Computed values

bulkward diffusion of H at Ni(111) (ferromagnetic), deeper penetration, 0–2.15 Å → 2.15–4.3 Å, of the weakest-bound H from a 10.5 nm⁻² layer (5 per cell), most stable site to most stable site, other adatoms kept on the surface, no tunneling correction by RPBE + harmonic transition-state theory on rescaled rev-vdW-DF2 geometries and vibrations (remark: not checked against measurements) => log10 k (k in s⁻¹) at 200 °C 7.2, log10 k (k in s⁻¹) at 300 °C 8.2, log10 k (k in s⁻¹) at 400 °C 8.9
out-diffusion of nitrogen at the (111) face of molybdenum, weakest-bound N_ads of 5 per cell (9.7 atoms nm⁻²), starting 2.15–4.3 Å below the surface and ending in the first 2.15 Å below it, both at minimum-energy sites, coadsorbates staying on the surface by RPBE + harmonic transition-state theory on rescaled rev-vdW-DF2 geometries and vibrations (remark: not checked against measurements; the layer reconstructs the surface, and other reconstructions may be lower; a whole plane shifted sideways, so it may depend on the slab's size; the saddle leads to a state with another adatom moved) => log10 k (k in s⁻¹) at 200 °C 4.5, log10 k (k in s⁻¹) at 300 °C 6.0, log10 k (k in s⁻¹) at 400 °C 7.0
Cl migration (inward) at C54 TiSi2(111) (Si termination), axes a < b < c, 1.5 Cl atoms/nm², from its most stable site on the surface to that 2.15 to 4.3 Å deep by RPBE + harmonic transition-state theory on rescaled rev-vdW-DF2 geometries and vibrations (remark: not checked against measurements; the clean surface is partly reconstructed; the saddle leads to a state with a displaced host atom) => log10 k (k in s⁻¹) at 200 °C -42.7, log10 k (k in s⁻¹) at 300 °C -33.2, log10 k (k in s⁻¹) at 400 °C -26.4
boron in-diffusion at the stepped Rh(211) surface, boron at 1.4 atoms per nm², moving from its lowest energy minimum at depths up to 2.15 Å to its lowest at depths of 2.15 to 4.3 Å by BEEF-vdW + harmonic transition-state theory on rescaled rev-vdW-DF2 geometries and vibrations (remark: not checked against measurements) => log10 k (k in s⁻¹) at 200 °C -9.2, log10 k (k in s⁻¹) at 300 °C -5.3, log10 k (k in s⁻¹) at 400 °C -2.6